DFT results

HSE06 predicts that an O atom (bonded to 3 Al at 1.77 to 1.92 Å; 5.5 Å from the defect's centre; 5.2 Å into the amorphous Al2O3 from the interface) at an O vacancy (charge 0; 5.8 Å into the amorphous Al2O3 from the interface) in a stack of Al2O3 on cation-terminated In0.5Ga0.5As(001) (remark: one small model of the interface; the alloy is an ordered stand-in) has a q_IAO(O) in the ground state of -0.90 e.